{"compound": "Sr3Ca3HfO8", "space_group": "#12", "system": "[001] axis strained by +2%, remaining dimensions unchanged", "method": "r2SCAN", "calculated Eg^dir [eV]": 4.391}